{"compound": "intermetallic Ru2FePb", "space_group": "#225", "method": "PBEsol", "magnetic moment per atom [μB per atom]": 1.05}